Calculated properties

Sn₄Sb₂TeSe (No. 42) by r²SCAN+rVV10 → reflectivity at 450 nm 71 %, reflectivity at 550 nm 73 %, reflectivity at 633 nm 70 %, reflectivity at 650 nm 70 %